Calculated properties

MgNbB4 (Immm) / r2SCAN / intrinsic resistivity at 300 K: 10.1 μΩ cm
NiCu6H2 (R-3m) / r2SCAN / density: 8.71 g/cm^3 / formation energy with respect to competing phases: 30 meV/atom / atomization energy per atom: 3.61 eV/atom / electronic DOS g(E_F): 0.26 per eV per atom
MgIn2Se4 (R-3m) / DD-RSH-CAM with spin-orbit coupling / calculated bandgap energy: 1.59 eV
YCuSb2 (P4/nmm) / r2SCAN+rVV10 / planar-surface α_s: 45 % / quasi-static Q_LSPR (−ε_1/ε_2) at 633 nm: 0.00 / reflectance R at λ = 633 nm: 50 %
CaZnSi2 (Cmcm) / r2SCAN+rVV10 / density: 3.60 g/cm^3 / formation energy with respect to competing phases: 41 meV/atom / atomization energy per atom: 3.75 eV/atom / electronic DOS g(E_F): 0.23 per eV per atom
ordered Sr0.5Ca0.5I0.5Br1.5 (P2_1) / r2SCAN / high-frequency dielectric constant: 3.38 / frequency of the softest optical mode at the Brillouin-zone center: 30 cm-1 / ω_max(Γ) with LO–TO splitting: 220 cm-1 / mean polar phonon frequency: 71 cm-1
CaAu2Ge2 (I4/mmm) / r2SCAN / electronic DOS g(E_F): 0.276 per eV per atom
Li2PtH2 (Immm) / phonons alone in PBEsol, at 300 K, with spin-orbit coupling / ρ_ph(300 K) with SOC: 7.50 μΩ cm / electron mean free path at room temperature including spin-orbit coupling: 39.5 nm
Ra2LaI2Br5 (P21/m) / HSE06 / calculated bandgap energy: 4.35 eV
KFeSe2 (C2/c) / HSE06 / calculated smallest direct gap: 2.24 eV
ZnBe4S5 (Cm), temperature: 300, bands: hse06, carriers: holes, doping: 19 / perturbation theory (r2SCAN) / electronic relative permittivity ε_el provided to AMSET: 5.1
TlLu2Te6 (I4/mmm) / r2SCAN, from the optical spectrum / Drude plasma frequency: 5.83 eV